At the HSE06 level, N on O's site next to interstitial H in monoclinic HfO2 (space group P21/c) (charge +1, spin 1/2, on the O site with 3 Hf at a mean 2.08 Å, about C1 symmetry, nucleus: O with 4 Hf at 2.16 to 2.30 Å and 1 H at 2.38 Å, 2.87 Å from the atom with the most spin) (remark: this charge is never the stable one) shows a net p-electron spin within the atom's projector augmented-wave sphere of 0.017 electrons.
At the HSE06 level, F substituting for O complexed with Al substituting for Si in alpha-quartz SiO₂ (charge -1, spin 1/2, about C1 symmetry, nucleus: O with 2 Si at 1.60 to 1.63 Å, 1.63 Å from the atom with the most spin) (remark: this charge is never the stable one) shows a net p-electron spin within the atom's projector augmented-wave sphere of 0.021 electrons.